First-principles data

Ni in Fm-3m, spins alternating (111) planes
functional: DFT (LDA)
remark: doubtful: it includes the strain energy of another functional's geometry
ΔE relative to the ferromagnetic (FM) start: 43.00 meV per Ni atom